Calculated properties

Crystal; Symmetry; Method; Result
Ba2Pd6GaAs; R-3m; DFT-r2SCAN; "avg. Bader charge (Ba) 1.34 e; avg. Bader charge (Pd) -0.48 e; avg. Bader charge (Ga) 0.43 e; avg. Bader charge (As) -0.24 e"
orthorhombic Na3Ba2SrBiSb2; Amm2, no. 38; DFT-HSE06; "calculated smallest direct gap 1.35 eV; calculated fundamental gap including spin–orbit effects 1.03 eV; calculated direct gap E_g,dir with spin-orbit coupling included 1.03 eV"
rhombohedral Rb2TlInF6; R-3, no. 148; DFT-r2SCAN; "energy above the hull (EAH) 3 meV per atom; crystal binding energy relative to isolated atoms 3.87 eV atom⁻¹; ρ_calc 5.06 g/cc; SOC-corrected formation energy -2.728 eV atom⁻¹"
rhombohedral CaAg4In2; R-3m, no. 166; DFT-r2SCAN; "real dielectric function ε_1(633 nm) -18; imaginary permittivity ε″ at 633 nm 9.5"
hexagonal SrCo3Ga2; P6/mmm, no. 191; DFT-r2SCAN; "magnetization 0.42 T; Fermi-level spin polarization -35 %"
monoclinic Ba6Bi2AsP; P21/c, no. 14; r2SCAN+rVV10; "effective mass of electrons along the crystallographic b axis 0.21 mₑ; electron mass 4° off the a-axis 0.22 mₑ; electron m* at 4° relative to the a–b plane normal 0.27 mₑ"
hexagonal NdAgPb; P63mc, no. 186; DFT-r2SCAN; mean imaginary dielectric constant ε₂ due to interband transitions at wavelengths of 800 to 2500 nm 18
Ba3IrO6; Fm-3m; DFT-r2SCAN; mean local plus induced spin moment per Ir atom 2.85 Bohr magnetons
orthorhombic KSbClF3; Pbca, no. 61; DFT-HSE06; "calculated smallest direct gap 5.86 eV; calculated fundamental gap including spin–orbit effects 5.73 eV; calculated direct gap E_g,dir with spin-orbit coupling included 5.76 eV"
ZrRuRhZn; Pmmm; DFT-r2SCAN; mean imaginary dielectric constant ε₂ due to interband transitions at wavelengths of 800 to 2500 nm 27
Hf4InSnB2; P-6m2; DFT-r2SCAN; "Hf 5d PDOS at E_F (states/eV/Hf atom) 0.55; In 5s PDOS at E_F (states/eV/In atom) 0.038; In 5p PDOS at E_F (states/eV/In atom) 0.35; Sn 5s PDOS at E_F (states/eV/Sn atom) 0.020; Sn 5p PDOS at E_F (states/eV/Sn atom) 0.17; B 2p PDOS at E_F (states/eV/B atom) 0.097"
tetragonal PbBiO2At; I4mm, no. 107; DFT-r2SCAN; calculated E_g 1.52 eV
monoclinic Cs3LiPu2Se6; C2/m, no. 12; r2SCAN+rVV10 shifted to the HSE06 gap; "refractive index along the b axis at 589 nm 2.55; real part of the refractive index at 589 nm with the electric field 5° off the a axis 2.55; refractive index at 589 nm for light polarized nearly perpendicular to the ab plane 2.45"
monoclinic Y4Te2SeS; P2/m, no. 10; r2SCAN+rVV10; "CIE L* 70; CIELAB a* (+ red, − green) 2; b* 21; CIELAB chroma C* 21"
TmCoO3; Pnma; r2SCAN+U; "mean Bader atomic volume of thulium 11.3 Å^3; mean Bader atomic volume of cobalt 7.1 Å^3; mean Bader atomic volume of oxygen 10.4 Å^3"
Tl2Ti2O5; C2/m; r2SCAN shifted to the HSE06 gap; "absorption threshold for vertical transitions at α = 1 μm⁻¹ 3.36 eV; calculated offset of the absorption onset above the band gap 0.03 eV; absorption threshold for vertical transitions at α = 10 μm⁻¹ 4.15 eV; direct-transition absorption coefficient α(589 nm) 0.00 per μm; ideal solar conversion efficiency of a 0.5 micron thick PV cell without phonon-assisted absorption 1.9 %"
monoclinic K2LaAcS4; P2/m, no. 10; DFT-HSE06; "calculated smallest direct gap 3.61 eV; calculated fundamental gap including spin–orbit effects 3.51 eV; calculated direct gap E_g,dir with spin-orbit coupling included 3.53 eV"
orthorhombic YAgF4; Pnma, no. 62; DFT-r2SCAN; energy spacing of the two uppermost valence bands 0.00 eV
cubic RuPtAl2; Fm-3m, no. 225; DFT-r2SCAN; "reflectance at a wavelength of 450 nm 42 %; reflectance at a wavelength of 550 nm 43 %; reflectance at a wavelength of 633 nm 48 %; reflectance at a wavelength of 650 nm 48 %"
Mn4InGaC2; P-6m2; DFT-r2SCAN; "logarithmic volume derivative of the magnetic moment 0.71; bulk modulus 147 GPa"
trigonal PdAuSn2; P-3m1, no. 164; DFT-r2SCAN; "real dielectric function ε_1(633 nm) -16; imaginary permittivity ε″ at 633 nm 21"
Y4Rh7P6; Im-3m; DFT-r2SCAN; "CIE L* 78; CIELAB a* (+ red, − green) -7; b* 8; CIELAB chroma C* 11"
tetragonal Ba2SmCu3O6; P4/mmm, no. 123; DFT-r2SCAN; "antiferromagnetic ordering temperature in the absence of 4f moments 201 K; molecular-field ordering temperature without the contribution of the 4f moments 355 K; Curie-Weiss temperature Θ_CW (4f moments not included) -324 K; magnon bandwidth 427 meV; maximum magnon velocity 130 km/s; spin-wave velocity along the slowest direction 9.0 km/s"
monoclinic AuSiAs; C2, no. 5; DFT-r2SCAN; energy spacing of the two uppermost valence bands 1.25 eV
Cs2Ag3Br5; C2/m; r2SCAN+rVV10; average electron effective mass 0.38 mₑ
tetragonal Mg2NbRh4In; P4/mmm, no. 123; DFT-r2SCAN; "Nb 4d PDOS at E_F (states/eV/Nb atom) 0.51; Rh 4d PDOS at E_F (states/eV/Rh atom) 0.25; In 5s PDOS at E_F (states/eV/In atom) 0.018; In 5p PDOS at E_F (states/eV/In atom) 0.18"
Tl3Er2YSe6; C2/m; r2SCAN+rVV10; "avg. Bader charge (Tl) 0.58 e; avg. Bader charge (Er) 1.89 e; avg. Bader charge (Y) 1.95 e; avg. Bader charge (Se) -1.24 e"
orthorhombic Ca3Zn4Sn4; Immm, no. 71; DFT-r2SCAN; "interband contribution to ε_2 at 0.5 eV 33; interband contribution to ε_2 at 0.75 eV 23; interband contribution to ε_2 at 1 eV 17; interband contribution to ε_2 at 1.25 eV 18; interband contribution to ε_2 at 1.5 eV 25; interband contribution to ε_2 at 2 eV 34"
hexagonal Fe3Sn2Ge; P6/mmm, no. 191; DFT-r2SCAN; "spectral extent of optical hyperbolicity 0.00 eV; mean imaginary dielectric constant ε₂ due to interband transitions at wavelengths of 800 to 2500 nm 41"
rhombohedral Sc2PTe2; R-3m, no. 166; r2SCAN+rVV10; density of states at the Fermi energy 0.47 per eV per atom
Cu6CrO8; Pm-3; r2SCAN+U; "B/G ratio 3.91; longitudinal sound velocity 6.19 km/s; S-wave velocity V_S 2.70 km/s; mean sound velocity v_m 3.05 km/s; Debye temperature θ_D 416 K; minimum lattice thermal conductivity κ_min 1.4 W m⁻¹ K⁻¹"
orthorhombic TaCoRuPt; Pmmm, no. 47; DFT-r2SCAN; "plasma energy ħω_p 4.30 eV; root-mean-square Fermi velocity 4.63 ×10⁵ m/s; ρλ 13.5 ×10⁻¹⁶ Ω m²; ω_p,min 3.27 eV; largest principal value of ω_p 4.86 eV; ρλ along the most favorable axis 9.83 ×10⁻¹⁶ Ω m²"